Calculated properties

According to HISS, CuAsTe3(110) surface (#36) (12.4 Å thick) has an ionization potential (IP) of 4.86 eV. At the r2SCAN level, Cu at the Ni position in Mg2NiO4 (#74) (1/4 substitution) shows a lattice constant a of 5.836 Å, a b lattice parameter of 5.828 Å, a length of lattice vector c of 8.316 Å, a mean dopant–neighbour distance over the 6 closest atoms of 1.950 Å and a change in average atomic volume of 0.784 %.